First-principles data

r2SCAN+rVV10 run on polar Pca2₁ phase of HfO2 with 6.25 cat.% Sr and compensating vacancies on 3.12% of O sites, the Sr filling adjacent cation planes perpendicular to b in turn, unstressed Hf30Sr2O62 supercell, single-domain, long axis labelled 1, positive 3 along the polarization relative to the fluorite parent phase (remark: not checked against measurements) finished: piezoelectric tensor component e33 = -1.19 C/m2, piezoelectric tensor component e31 = -1.66 C/m2, piezoelectric tensor component e32 = -1.38 C/m2, piezoelectric tensor component e15 = -0.44 C/m2, piezoelectric tensor component e24 = 0.42 C/m2
r²SCAN run on Hf0.5Zr0.5O2:Ba (Pca2₁, 3.12% cation-site substitution, 1.56% of O sites vacant for charge balance), biaxially strained (+1%) (111) film, one Zr16Hf15BaO63 special quasi-random supercell, monodomain state, direction 1 the long axis and direction 3 the polar axis, with P measured from fluorite (remark: not checked against measurements) finished: piezoelectric tensor component e33 = -1.33 C/m2, piezoelectric tensor component e31 = -2.28 C/m2, piezoelectric tensor component e32 = -1.84 C/m2, piezoelectric tensor component e15 = -0.42 C/m2, piezoelectric tensor component e24 = 0.56 C/m2
DFT-LDA run on wurtzite GaN with Zn on 16.7% of the cation sites and Si on 16.7% of the cation sites, (0001) film at +2% biaxial strain, one quasi-random Ga32Zn8Si8N48 cell, single domain (remark: not checked against measurements) finished: piezoelectric tensor component e33 = 1.05 C/m2, piezoelectric tensor component e31 = -0.24 C/m2, piezoelectric tensor component e15 = -0.21 C/m2, piezoelectric modulus e31,f of a laterally clamped film = -0.52 C/m2
r2SCAN+rVV10 run on wurtzite AlN with B on 16.7% of the cation sites, (0001) film at +2% biaxial strain, one quasi-random Al40B8N48 cell, single domain (remark: not checked against measurements) finished: piezoelectric tensor component e33 = 1.83 C/m2, piezoelectric tensor component e31 = -0.33 C/m2, piezoelectric tensor component e15 = 0.27 C/m2, piezoelectric modulus e31,f of a laterally clamped film = -0.92 C/m2
r2SCAN+rVV10 run on polar orthorhombic (Pca21) HfO2 with N on 6.25% of the anion sites and compensating vacancies on 3.12% of the O sites, stress-free, Hf32O58N4 cell, single domain, axis 1 the long one and 3 along the polarization as counted from fluorite (remark: not checked against measurements) finished: piezoelectric tensor component e33 = -0.41 C/m2, piezoelectric tensor component e31 = -0.42 C/m2, piezoelectric tensor component e32 = -0.94 C/m2, piezoelectric tensor component e15 = -0.06 C/m2, piezoelectric tensor component e24 = 0.94 C/m2
r²SCAN run on polar orthorhombic (Pca21) Hf0.5Zr0.5O2 with Gd on 12.5% of the cation sites and compensating vacancies on 3.12% of the O sites, stress-free, one quasi-random Hf14Zr14Gd4O62 cell, single domain, axis 1 the long one and 3 along the polarization as counted from fluorite (remark: not checked against measurements) finished: piezoelectric tensor component e33 = -0.67 C/m2, piezoelectric tensor component e31 = -0.38 C/m2, piezoelectric tensor component e32 = -1.13 C/m2, piezoelectric tensor component e15 = 0.14 C/m2, piezoelectric tensor component e24 = 0.70 C/m2
HSE run on wurtzite GaN with Mg on 25% of the cation sites and Si on 25% of the cation sites, stress-free, one quasi-random Ga24Mg12Si12N48 cell, single domain (remark: not checked against measurements) finished: piezoelectric tensor component e33 = 1.07 C/m2, piezoelectric tensor component e31 = -0.43 C/m2, piezoelectric tensor component e15 = -0.27 C/m2, piezoelectric modulus e31,f of a laterally clamped film = -0.73 C/m2
HSE run on Hf0.5Zr0.5O2:Cd (Pca2₁, 3.12% cation-site substitution, 1.56% of O sites vacant for charge balance), mechanically free, single Zr16Hf15CdO63 SQS, monodomain, long axis as 1, polarization as 3, sign of P taken from the fluorite reference (remark: not checked against measurements) finished: piezoelectric tensor component e33 = -1.14 C/m2, piezoelectric tensor component e31 = -1.67 C/m2, piezoelectric tensor component e32 = -1.52 C/m2, piezoelectric tensor component e15 = -0.25 C/m2, piezoelectric tensor component e24 = 0.55 C/m2
DFT-LDA run on wurtzite AlN alloyed with B at 8.33% of the cation sites, (0001) layer biaxially strained by +2%, one quasi-random Al44B4N48 structure, one polar domain (remark: not checked against measurements) finished: piezoelectric tensor component e33 = 2.07 C/m2, piezoelectric tensor component e31 = -0.53 C/m2, piezoelectric tensor component e15 = -0.15 C/m2, piezoelectric modulus e31,f of a laterally clamped film = -1.27 C/m2
r²SCAN run on wurtzite Al0.75Sc0.25N with substitutional Be (2.08% of cations) and substitutional O (2.08% of anions), cell and ions relaxed to zero stress, one Al35Sc12BeN47O SQS cell, single ferroelectric domain (remark: not checked against measurements) finished: piezoelectric tensor component e33 = 2.19 C/m2, piezoelectric tensor component e31 = -0.67 C/m2, piezoelectric tensor component e15 = -0.24 C/m2, piezoelectric modulus e31,f of a laterally clamped film = -1.79 C/m2
HSE run on (Zn, Sn)-codoped w-GaN with Zn on 12.5% and Sn on 12.5% of cation sites, cell and ions relaxed to zero stress, one Ga36Zn6Sn6N48 SQS cell, single ferroelectric domain (remark: not checked against measurements) finished: piezoelectric tensor component e33 = 0.88 C/m2, piezoelectric tensor component e31 = -0.46 C/m2, piezoelectric tensor component e15 = -0.31 C/m2, piezoelectric modulus e31,f of a laterally clamped film = -0.70 C/m2
GGA-PBEsol run on charge-compensated wurtzite GaN with 2.08% of the cation sites and 2.08% of the N sites vacant, fully relaxed Ga47N47 supercell, single-domain (remark: not checked against measurements; the gap is narrow, which makes responses unsure) finished: piezoelectric tensor component e33 = 0.71 C/m2, piezoelectric tensor component e31 = -0.48 C/m2, piezoelectric tensor component e15 = -0.30 C/m2, piezoelectric modulus e31,f of a laterally clamped film = -0.66 C/m2
r2SCAN+rVV10 run on (Mg, Si)-codoped w-AlN with Mg on 8.33% and Si on 8.33% of cation sites, (0001) layer biaxially strained by -3%, one quasi-random Al40Mg4Si4N48 structure, one polar domain (remark: not checked against measurements) finished: piezoelectric tensor component e33 = 0.98 C/m2, piezoelectric tensor component e31 = -0.77 C/m2, piezoelectric tensor component e15 = -0.54 C/m2, piezoelectric modulus e31,f of a laterally clamped film = -1.01 C/m2
DFT-LDA run on wurtzite ZnO with Li on 16.7% of the cation sites and Sc on 16.7% of the cation sites, stress-free, one quasi-random Zn32Li8Sc8O48 cell, single domain (remark: not checked against measurements) finished: piezoelectric tensor component e33 = 2.27 C/m2, piezoelectric tensor component e31 = -0.61 C/m2, piezoelectric tensor component e15 = -0.43 C/m2, piezoelectric modulus e31,f of a laterally clamped film = -2.28 C/m2
HSE run on Sn-doped polar orthorhombic (Pca2_1) ZrO2 with Sn on 6.25% of the cation sites and uncompensated vacancies on 1.56% of the O sites, mechanically free, single Zr30Sn2O63 SQS, monodomain, long axis as 1, polarization as 3, sign of P taken from the fluorite reference (remark: not checked against measurements) finished: piezoelectric tensor component e33 = -1.37 C/m2, piezoelectric tensor component e31 = -2.37 C/m2, piezoelectric tensor component e32 = -1.97 C/m2, piezoelectric tensor component e15 = -0.41 C/m2, piezoelectric tensor component e24 = 0.60 C/m2
GGA-PBEsol run on polar orthorhombic (Pca21) Hf0.5Zr0.5O2 with La on 3.12% of the cation sites, Al on 3.12% of the cation sites and compensating vacancies on 1.56% of the O sites, stress-free, one quasi-random Hf15Zr15LaAlO63 cell, single domain, axis 1 the long one and 3 along the polarization as counted from fluorite (remark: not checked against measurements) finished: piezoelectric tensor component e33 = -1.56 C/m2, piezoelectric tensor component e31 = -1.34 C/m2, piezoelectric tensor component e32 = -1.64 C/m2, piezoelectric tensor component e15 = -0.19 C/m2, piezoelectric tensor component e24 = 0.58 C/m2
GGA-PBEsol run on polar orthorhombic (Pca21) Hf0.5Zr0.5O2 with Nb on 12.5% of the cation sites and N on 6.25% of the anion sites, mechanically free, single Hf14Zr14Nb4O60N4 SQS, monodomain, long axis as 1, polarization as 3, sign of P taken from the fluorite reference (remark: not checked against measurements) finished: piezoelectric tensor component e33 = -1.29 C/m2, piezoelectric tensor component e31 = -1.89 C/m2, piezoelectric tensor component e32 = -1.71 C/m2, piezoelectric tensor component e15 = -0.37 C/m2, piezoelectric tensor component e24 = 0.81 C/m2
GGA-PBEsol run on polar o-phase (Pca21) HfO2 containing uncompensated O vacancies at a site concentration of 6.25%, unstressed Hf32O60 supercell, single-domain, long axis labelled 1, positive 3 along the polarization relative to the fluorite parent phase (remark: not checked against measurements) finished: piezoelectric tensor component e33 = -1.97 C/m2, piezoelectric tensor component e31 = -1.30 C/m2, piezoelectric tensor component e32 = -1.42 C/m2, piezoelectric tensor component e15 = -0.11 C/m2, piezoelectric tensor component e24 = 0.74 C/m2
DFT-LDA run on polar orthorhombic (Pca21) Hf0.5Zr0.5O2 with Gd on 12.5% of the cation sites and compensating vacancies on 3.12% of the O sites, (001) film at -2% biaxial strain, one quasi-random Hf14Zr14Gd4O62 cell, single domain, axis 1 the long one and 3 along the polarization as counted from fluorite (remark: not checked against measurements) finished: piezoelectric tensor component e33 = -0.47 C/m2, piezoelectric tensor component e31 = 1.07 C/m2, piezoelectric tensor component e32 = -1.64 C/m2, piezoelectric tensor component e15 = 0.60 C/m2, piezoelectric tensor component e24 = 1.10 C/m2